Simulation summary

r2SCAN run on WC-type NbN (space group P-6m2), Pt substituting for Nb, 1 in 18 finished: substitution energy = 4.9 eV